compound & space group & system & theory & remark & result \\
\hline
isolated Cl adatom on Mo(211) & - & - & RPBE & the same calculation in r2SCAN+rVV10 missed its lab check on barriers & activation energy for adatom hopping along the easiest direction 0.381 eV; hopping diffusion barrier E$_{hop}$ along the next-easiest direction after the easiest 0.748 eV \\
Ga DB (As_2O back-bonded) near Al$_2$O$_3$/In$_{0.5}$Ga$_{0.5}$As(001) with cation termination & - & 0.5 Å into the In0.5Ga0.5As from interface 1, the upper cation-terminated (001) face of In0.5Ga0.5As against Al2O3, total charge 0, reaction: among the atoms of Ga• + HCl, a step that breaks As-In, In-O, O-Al and Cl-H and forms In-O, In-Cl, Ga-H and Al-O & LC-ωPBE + transition-state theory with a kT/h prefactor & one path at one site in one model; a more direct path may be much lower; the reactants have a lower arrangement; not checked against measurements & log10 of the ZPE-corrected forward rate constant in s⁻¹ at 125 °C 9.4; log10 of the ZPE-corrected forward rate constant in s⁻¹ at 400 °C 11.1 \\
rutile titania & P4$_2$/mnm & ruthenium substitutional on titanium, charge -1, spin 1/2, about D2h symmetry, nucleus: O with 2 Ti at 1.93 to 1.94 Å and 1 Ru at 2.00 Å, 2.0 Å from the atom with the most spin, mean of 2 alike & HSE06 & - & smallest-magnitude principal value of the ¹⁷O hyperfine tensor 7.43 MHz; ¹⁷O A-tensor eigenvalue of intermediate magnitude 8.54 MHz; oxygen-17 hyperfine interaction tensor eigenvalue farthest from zero -9.92 MHz; core-polarisation term of the isotropic ¹⁷O HFCC 3.90 MHz \\
hexagonal wurtzite Zn$_{0.67}$Mg$_{0.33}$O(0001) slab between the Al-terminated (001) surfaces of two RhAl electrodes shorted together & - & 8 cation layers, chemically ordered alloy with zigzag chains of the minority cation, CsCl-structured RhAl strained to fit the film, single ferroelectric domain & PBEsol on r²SCAN+rVV10 geometries & the same calculation in HSE06 missed its lab check; the electrode is strained by up to 5.8%; an interface reacted; a band edge is near the Fermi level in r2SCAN+rVV10, so carriers may spill into the film & Φ$_n$ (P pointing away from the interface) -0.90 eV; electron Schottky barrier height with polarization pointing toward the interface -0.38 eV; Schottky barrier for holes Φ$_{Bp}$ (P away from the contact) 2.51 eV; Φ$_p$ (P pointing toward the interface) 1.99 eV \\
α-cristobalite SiO2(101) with 4.9 single silanols per nm² & - & band of the rock of CH3 bonded to C (the highest in wavenumber of 5 such; one mode per cell) at the reacting site after the step O-HfCl3* + tBuOH → O-HfCl2(OtBu)* + HCl (earlier: HfCl4 binds at O-H and loses Cl as HCl), 1.6 nm² cell & PBEsol & not checked against measurements; the product may have lower forms & surface-normal component of the infrared intensity per cell 10 km/mol \\
In-Zn-O in the amorphous phase (In:Zn at. ratio 2:1) & - & In atom (neighbours O at 2.07, 2.12, 2.15 and 2.18 Å; H at 1.84 Å; nearest metal Zn at 3.23 Å; 1.84 Å from the defect) at an O vacancy holding two H (charge 0; as two H on metals; the missing O was bonded to 3 In and 1 Zn; nearest metals In at 2.0 Å, In at 2.1 Å, In at 2.4 Å, Zn at 2.7 Å and In at 3.3 Å) & r²SCAN ΔSCF & not checked against measurements; a learned potential made the glass & ΔBE(In 3d) relative to the In mean in the defect-free film 0.06 eV \\
bimolecular gas-phase abstraction step NH$_2$ + GeH$_4$ → NH$_3$ + GeH$_3$ & - & - & transition-state theory with Eckart tunneling on PBE0-D3(BJ)//ωB97X-D3(BJ) & - & log₁₀ of the rate coefficient in cm³ molecule⁻¹ s⁻¹ at 100 °C in the high-pressure limit -11.4; log₁₀ of the rate coefficient in cm³ molecule⁻¹ s⁻¹ at 200 °C in the high-pressure limit -11.3; log₁₀ of the rate coefficient in cm³ molecule⁻¹ s⁻¹ at 300 °C in the high-pressure limit -11.2; log₁₀ of the rate coefficient in cm³ molecule⁻¹ s⁻¹ at 400 °C in the high-pressure limit -11.1 \\
one Nb atom filling a single Al vacancy in the top atomic layer of the Al-terminated (100) facet of NiAl & - & - & r²SCAN+rVV10 on rescaled rev-vdW-DF2 geometries & the same calculation in rev-vdW-DF2 missed its lab check on pure metals & energy of segregation from the corresponding site 5.7 Å deep to this site (negative if favorable) -0.56 eV \\
free-standing ZrO$_2$ slab (parent phase: polar orthorhombic Pca21, orientation: (100), cation layers: 6) & - & Ps ∥ c, clean 1×2 surface supercell, 1 La_Zr and 1 F_O per 51 Å² cell, placed in cation layer 2 & r²SCAN+rVV10 & this method missed its lab check & E$_{seg}$ vs. slab center (negative favors segregation) -0.430 eV per La \\
the reaction CH3OH* → CH2OH* + H* on Rh(111) precovered with 1.9 (MeCp) per nm² & - & 1.57 nm² cell & harmonic transition-state theory on optB88-vdW//rev-vdW-DF2 & the same calculation in rev-vdW-DF2 missed its lab check on clean surfaces' barriers & base-10 logarithm of the forward reaction rate constant in s⁻¹ at 200 °C 5.3; base-10 logarithm of the forward reaction rate constant in s⁻¹ at 300 °C 6.4; base-10 logarithm of the forward reaction rate constant in s⁻¹ at 400 °C 7.1; log10(k$_{rev}$/s⁻¹) at 300 °C, per site at unit coverages 7.2 \\
Ge(100)-(2×1):F with one F per dimer atom & - & etch step (*Ge)2GeF2 + HCl(g) → (*Ge)GeClF2 + *GeH (HCl breaking the Ge-Ge back bond; once the site has reacted with 1 F2), 1.28 nm² supercell & rev-vdW-DF2//r²SCAN+rVV10 & r2SCAN+rVV10 missed its lab check on barriers & activation energy E$_a$ with respect to the adsorbed reactant state 1.45 eV; energy of the transition state with respect to the infinitely separated reactants 1.19 eV; backward barrier 1.24 eV; effective activation energy E$_a$,eff (greatest rise from any state to any later state) 1.45 eV \\
CH3CH2OH adsorbed on Ru(0001) precovered with 4.9 C2H5 per nm² & - & 1.02 nm² cell & RPBE//rev-vdW-DF2 & the same calculation in rev-vdW-DF2 missed its lab check on clean surfaces; the layer has a lower arrangement that the search missed; the search may have missed a lower arrangement of the layer & adsorbate binding energy (negative = attractive) 0.44 eV; adsorption energy relative to that on the clean surface (positive = destabilized) 0.47 eV \\
CH$_2$C(O)CCHC* + O* → CHC(O)CCHC* + OH* on Ir(100) & - & - & harmonic transition-state theory on rev-vdW-DF2 & this method missed its lab check on barriers; a lower path, on which other bonds change too, may exist & log10 of the forward rate constant in s⁻¹ at 200 °C, per site at unit coverages 2.9; log10 of the forward rate constant in s⁻¹ at 300 °C, per site at unit coverages 4.8; log10 of the forward rate constant in s⁻¹ at 400 °C, per site at unit coverages 6.1; log10(k$_{rev}$/s⁻¹) at 300 °C, per site at unit coverages 0.7 \\
amorphous In-Ga-Zn oxide (In:Ga:Zn = 3:2:1) & - & Ga atom (neighbours O at 1.82, 1.83, 1.85 and 1.92 Å; nearest metal Ga at 2.84 Å), defect-free, quenched sample 7 & HSE06 ΔSCF on r²SCAN geometries & not checked against measurements; a learned potential made the glass & ΔBE(Ga 2p) relative to the Ga mean in the defect-free film 0.15 eV \\
4H-silicon carbide & - & complex formed by a scandium substitutional on silicon and a vacancy on the silicon sublattice, both defects at cubic (k) sites of the Si sublattice, net magnetic moment 2 μB at q = -1 and 3 μB at q = -2, not the lowest-energy form but a metastable one at q = -2 & HSE06 + one-dimensional multiphonon theory & the same atoms are lower as another defect; the spin is unsure; a lower electronic state was found; the pair isn't bound at some charges; the carrier changes its orbital on the way; one vibration describes it poorly; from an extrapolated curve; such values missed their lab check badly, and real capture can be far faster & electron capture cross-section σ$_n$ at 300 K via direct multiphonon emission, defect charge q = -1 before capture 1.2e-19 cm²; electron capture cross-section σ$_n$ at 150 K via direct multiphonon emission, defect charge q = -1 before capture 1.6e-21 cm²; electron capture cross-section σ$_n$ at 450 K via direct multiphonon emission, defect charge q = -1 before capture 6.7e-19 cm²; C$_n$ (300 K, direct multiphonon capture, defect charge q = -1 before capture) 2.3e-12 cm³/s; E$_σ$ for electron capture near 300 K, initial charge state q = -1 0.13 eV \\
Be-substituted wurtzite ZnO (8.33% cation-site substitution) & - & (0001) thin film, 0% epitaxial strain, one Zn$_{44}$Be$_4$O$_{48}$ SQS supercell, lowest unconstrained path found for ferroelectric switching of 48 f.u. & PBEsol & not checked against measurements & polarization reversal barrier 56.6 meV per formula unit \\
amorphous In-Ga-Zn-O (In:Ga:Zn = 2:3:1) & - & O atom (bonded to 1 Ga and 1 Zn; to 2 Ga and 1 Zn without the defect; 1.50 Å from the defect) at interstitial H (charge -1; as a hydroxyl; nearest metals In at 2.3 Å, Ga at 2.5 Å, Ga at 2.6 Å, Ga at 2.7 Å and Zn at 3.0 Å) & LAK on r²SCAN geometries & such values missed their lab check; a learned potential made the glass; metals trap two of the electrons, and in HSE06 such forms are almost never as stable as charge +1; includes a lasting rearrangement of the glass; the sign means little, as η is near 1 & electric quadrupole coupling constant C_Q of the O-17 nucleus -2.95 MHz \\
β-gallium(III) oxide & - & iron substitutional on gallium, octahedral Ga site, charge state +2, 3 unpaired electrons & r²SCAN + T-matrix & not checked against measurements; the defect's scattering is probably a little low; a charged defect's resonance can depend on the cell's size; leaves out scattering by the defect's spin or reorientation; the change in the bonds probably reaches beyond the atoms calculated & first (lowest) phonon-scattering resonance frequency, from phase shifts, whether sharp or broad 5.8 THz \\
single iron adatom on the silicon (100)-(2×1) surface with one hydrogen atom bonded to every dimer atom & - & - & HSE06+D3(BJ)//r²SCAN+rVV10 & the same calculation in r2SCAN+rVV10 missed its lab check on metal adatoms; the adatom is metastable, as it's lower once it enters or rearranges the surface; it lies within the top layers, so is no ordinary adatom & E$_{ads}$ (vs. isolated atom, negative = bound) -1.476 eV \\
MgZn7Se8 & F-43m & P on Zn's site, an ordered alloy, on the 24g site with 4 Se neighbours at a mean 2.46 Å, with the pure elements as reservoirs & rev-vdW-DF2 with HSE06 band edges & not checked against measurements & formation energy ΔE$_f$ with the Fermi level at the center of the bandgap 3.05 eV; lowest-formation-energy charge state at midgap 1 e \\
AlEt3 adsorbed on hydroxylated wurtzite ZnO(0001), with 5.6 bridging OH per nm² & - & coverage 0.92 per nm², reacted: split into AlC4H10 (on O) and C2H5 (on Zn), 1 Al-C bond opened & RPBE-D3//r²SCAN+rVV10 & not checked against measurements; the slab has an unscreened polarization field; counts from the monomer, though the vapour can be largely dimers; other products may be lower & reactive adsorption energy from the gas (negative if exothermic) -3.55 eV \\
Ca/Zr co-substituted AlN in the layered hexagonal phase, kept flat, with cation-site fractions of 8.33% and 8.33%, respectively & - & in-plane lattice fixed to that of wurtzite (0001) at +1% biaxial strain, one Al$_{40}$Ca$_4$Zr$_4$N$_{48}$ special quasirandom structure & HSE06 on r²SCAN+rVV10 geometries & not checked against measurements & VBM relative to the wurtzite film's VBM (anion-aligned) 0.83 eV; lowest unoccupied level with respect to that of the wurtzite film, using the anions for alignment -0.01 eV \\
monoclinic As2Se3 & P21/c & I on Se's site, on the 4e site with 2 As neighbours at a mean 2.43 Å & DD-RSH-CAM & a charge may not be stable; a further charge may be stable; this method missed its lab check & highest stable defect charge state 1 e; lowest stable charge state -1 e \\
reaction cyclo[CH(SiI$_3$)CHCHCHCH]* → (Cp)* + SiI$_3$* on Si-terminated ZrSi$_2$(021) (axes c < a < b) & - & - & harmonic transition-state theory on r²SCAN+rVV10//rev-vdW-DF2 & the same calculation in rev-vdW-DF2 missed its lab check on barriers & base-10 logarithm of the forward reaction rate constant in s⁻¹ at 200 °C -0.6; base-10 logarithm of the forward reaction rate constant in s⁻¹ at 300 °C 2.0; base-10 logarithm of the forward reaction rate constant in s⁻¹ at 400 °C 3.9; log10(k$_{rev}$/s⁻¹) at 300 °C, per site at unit coverages -4.2; log10 of the reaction probability per incident gas molecule at 300 °C -1.6 \\
Os-Al compound OsAl & Pm-3m & rhodium diffusion by exchange with a vacancy, substituting for Os, as a complex with a vacant Os site & r2SCAN & this method missed its lab check & E$_a$ for diffusion at constant c$_v$ 2.84 eV \\
the aqueous equilibrium [Pt(CH3N5)(OH)(H2O)2]⁺ + CH2N5⁻ ⇌ [Pt(CH2N5)2(H2O)2] + H2O & - & ligand, in any protonation state: 5-aminotetrazolate & LC-ωPBE-D3(BJ)/SMD//B3LYP-D4 with no outer waters & the same calculation in ωB97M-V/SMD missed its lab check; the method's mean absolute error on like measurements is 10.4 log units & log K for binding at 25 °C 13.7 \\
bimolecular gas-phase exchange TaF$_5$ + GeH$_4$ → TaHF$_4$ + GeH$_3$F & - & - & ωB97M-V//ωB97X-D3(BJ) & not checked against measurements & ΔH$_r$(T = 298 K) 115.9 kJ/mol; Gibbs free energy change for the reaction at 100 °C and 1 bar 106.6 kJ/mol; Gibbs free energy change for the reaction at 200 °C and 1 bar 103.9 kJ/mol; Gibbs free energy change for the reaction at 300 °C and 1 bar 101.3 kJ/mol; Gibbs free energy change for the reaction at 400 °C and 1 bar 98.7 kJ/mol \\
threefold-coordinated Si atom (two Si neighbors, one O neighbor, one dangling bond) near the substrate interface in Si(001)/SiO$_2$/HfO$_2$ model 2 & - & 0.5 Å into the Si from interface 1, the upper (001) face of Si against SiO2, total charge 0, reaction: Si• + H2O → Si-OH + H & RPBE & one path at one site in one model; the released atom ends up bonded, not free; not checked against measurements & ΔE‡ (forward) 0.43 eV; backward barrier 1.82 eV; energy of the final state relative to the initial state -1.39 eV \\
adsorbed cyclo[C(CH$_3$)CH$_2$CH$_2$CH$_2$CH] on Al-terminated ZrAl$_3$(110) in the D0₂₃ structure & - & - & rev-vdW-DF2 & - & vibrational zero-point energy change accompanying adsorption -0.01 eV; net adsorbate charge (Bader partitioning of the electron density) -1.35 e; adsorption-induced work function change at a coverage of one adsorbate per 1.47 nm² 0.09 eV; highest harmonic wavenumber of the adsorbate 2976 cm⁻¹ \\
BiSbTe$_3$ & P2/m & interstitial magnesium atom, ordered phase of the alloy & r²SCAN+rVV10 & - & net atomic charge of Mg from Bader analysis, defect charge state +2 1.62 e \\
La$_2$O$_3$ (bulk) & P-3m1 & etch reaction 1/2 La2O3(s) + 3 HCl(g) + TMEDA(g) → LaCl3(TMEDA)(g) + 1.5 H2O(g) (TMEDA = tetramethylethylenediamine) & RPBE//r²SCAN+rVV10 & only r2SCAN+rVV10 has a lab check's verdict & overall reaction energy per removed atom -1.93 eV \\
α-aluminum oxide & - & complex formed by an yttrium substitutional on aluminum and an yttrium substitutional on aluminum, charge +2, spin 1, about C1 symmetry, nucleus: O with 3 Al at 1.85 to 1.90 Å and 1 Y at 2.15 Å, 2.28 Å from the atom with the most spin & PBEsol on HSE06 geometries & - & isotropic hyperfine parameter a for ¹⁷O -10.4 MHz; ¹⁷O anisotropic hfi parameter (A∥ − a)/2 -13.5 MHz; e²qQ/h for ¹⁷O -1.76 MHz; site spin magnetisation (Voronoi-cell integration) 0.163 electrons \\